First-principles data

Si(100)-(2×1):H, one H per surface dimer atom, reaction Si-H* + Sn(NMe2)4 → Si-Sn(NMe2)3* + HNMe2 (ligand exchange on a hydrogen-ended surface), 1.18 nm² cell | transition-state theory on HSE06-D3(BJ)//r2SCAN+rVV10 with a ωB97M-V cluster correction (remark: not checked against measurements) | log10 of the rate constant in s⁻¹ from the adsorbed state at 100 °C 3.0 | log10 of the rate constant in s⁻¹ from the adsorbed state at 200 °C 5.1 | log10 of the rate constant in s⁻¹ from the adsorbed state at 300 °C 6.5 | log10 of the rate constant in s⁻¹ from the adsorbed state at 400 °C 7.4